Within r2SCAN+U, F3 Fe1 I1 (P2_1/c, monoclinic) is found to have a mean electron effective mass of 27.00 electron masses.

Within r2SCAN, NaBe2AsH2 (P21/m) is found to have a mean electron effective mass of 0.76 electron masses.